DFT results

r²SCAN predicts that MnNiMo₂O₈ [C2/m, monoclinic] has a calculated lowest unoccupied minus highest occupied band energy on the Brillouin-zone sampling grid (can exceed the band gap, 0 if smaller than 0.1 eV) of 1.23 eV.

PBE+U predicts that Gd₆Cu₁₆Ge₇ [Fm3̄m, cubic] has a calculated lowest unoccupied minus highest occupied band energy on the Brillouin-zone sampling grid (can exceed the band gap, 0 if smaller than 0.1 eV) of 0.00 eV.

r²SCAN gives MnFe₂O₃ [Cmmm, orthorhombic] a calculated lowest unoccupied minus highest occupied band energy on the Brillouin-zone sampling grid (can exceed the band gap, 0 if smaller than 0.1 eV) of 0.00 eV.

PBE+U predicts that Na₂MgCoF₇ [Imma, orthorhombic] has a calculated lowest unoccupied minus highest occupied band energy on the Brillouin-zone sampling grid (can exceed the band gap, 0 if smaller than 0.1 eV) of 2.22 eV.

r²SCAN predicts that TlCrF₅ [Pmn2₁, orthorhombic] has a calculated lowest unoccupied minus highest occupied band energy on the Brillouin-zone sampling grid (can exceed the band gap, 0 if smaller than 0.1 eV) of 0.22 eV.

r²SCAN gives Sr₄IrNiO₈ [Cmmm, orthorhombic] a calculated lowest unoccupied minus highest occupied band energy on the Brillouin-zone sampling grid (can exceed the band gap, 0 if smaller than 0.1 eV) of 0.26 eV.

PBE+U predicts that GdAgCu₅ [R3̄m, rhombohedral] has a calculated lowest unoccupied minus highest occupied band energy on the Brillouin-zone sampling grid (can exceed the band gap, 0 if smaller than 0.1 eV) of 0.00 eV.

PBE+U gives FeMn₂SO₇ [Cm, monoclinic] a calculated lowest unoccupied minus highest occupied band energy on the Brillouin-zone sampling grid (can exceed the band gap, 0 if smaller than 0.1 eV) of 0.00 eV.